Calculated properties

Compound  Space group  System  Method  Remark  Result
ordered Hf0.5Ti1.5Ga(010) surface  Pmc21  d_slab = 8.3 Å  r2SCAN meta-GGA  -  electronic DOS in a window of about ±0.2 eV centered on the Fermi energy 1.442 states/eV per atom
Fr2NaAsBr6  Fm-3m  -  r²SCAN+D3(BJ)+SOC  -  orientationally averaged effective hole mass (harmonic average) 2.178 m_e
PdBiSe  P3m1  neutral Se vacancy, 27-atom cell  r2SCAN meta-GGA  -  electronic DOS in a window of about ±0.4 eV centered on the Fermi energy 0.402 states/eV per atom
RuNi2Cu2(11-20) surface  R-3m  d_slab = 6.4 Å  HSE06 hybrid DFT  doubtful  E_vac − E_F 4.25 eV
BaSrS2O8  P-3m1  vanadium replacing S, 1 in every 6 substituted  DFT (PBEsol)  -  calculated largest energy gap near the Fermi level 4.146 eV; calculated gap between the highest occupied and lowest unoccupied levels 0.000 eV
BaCuSn(110) surface  C2/m  d_slab = 16.6 Å  optPBE-vdW  -  electronic DOS in a window of about ±0.2 eV centered on the Fermi energy 0.536 states/eV per atom
MgLa2Cu3Zn4  P-4m2  -  r²SCAN+SOC  -  electronic DOS in a window of about ±0.4 eV centered on the Fermi energy 0.686 states/eV per atom
RaCoO6At(11-20) surface  P312  d_slab = 5.2 Å  r²SCAN+rVV10  -  E_vac − E_VBM 5.66 eV